{"formula": "Mn substituting for Co at the coincidence interface of B20 CoSi(001) with Ti-terminated TiN(111)", "case": "one solute atom per 1.15 nm², matched at 6:15 surface cells, rotated by 0°, TiN strained by 1.5% and -2.4%", "xc": "r²SCAN", "remark": "not checked against measurements; an idealized interface, with no sites tried inside the TiN; r2SCAN probably overstates its magnetism; the host has moments that may be an artifact; the interface was relaxed in a higher electronic state; the conductor would break within itself first", "free-surface segregation energy from a substitutional site in bulk CoSi (negative if bound) (solute on the CoSi fracture surface) [eV]": -0.38}